Computed values

[r²SCAN+rVV10] orthorhombic AlBr2F (Immm): net magnetic moment μ = 0.0 μB/atom
[r2SCAN meta-GGA] orthorhombic Ba2IrB (Cmce): net magnetic moment μ = 0.0 μB/atom
[r²SCAN+rVV10] NaSnAs (P63mc): net magnetic moment μ = 0.0 μB/atom
[rev-vdW-DF2] trigonal Zr2Te3I (P3m1): net magnetic moment μ = 0.0 μB/atom
[HSE06 hybrid DFT] orthorhombic Rb2P2S6 (Immm): net magnetic moment μ = 0.0 μB/atom
[r2SCAN meta-GGA] Na2TmTl5 (P4/mmm) (remark: 4f moments left out): net magnetic moment μ = 0.0 μB/atom
[r2SCAN meta-GGA] BeGeO3 (C2/m): net magnetic moment μ = 0.0 μB/atom
[HSE06+D3] triclinic C4H2N2 (P-1): net magnetic moment μ = 0.0 μB/atom
[DFT-LDA] orthorhombic WO2F2 (tungsten difluoride dioxide) (Cmcm): net magnetic moment μ = 0.0 μB/atom
[r²SCAN+rVV10] trigonal AgPbBiSe3 (P3m1): net magnetic moment μ = 0.0 μB/atom
[r2SCAN meta-GGA] Sr2ZnWO6 (I4/m): net magnetic moment μ = 0.0 μB/atom
[rev-vdW-DF2] trigonal PtTeSe (P3m1): net magnetic moment μ = 0.0 μB/atom